formula  symmetry  method  result
BaBe2WN4  P31c, No. 159  r2SCAN  calculated density 5.94 g/cm3; ΔE vs. competing phases -31 meV atom⁻¹; cohesion energy 5.65 eV/atom
HfFePt2  I4/mmm, No. 139  r2SCAN  enthalpy of formation -0.84 eV/atom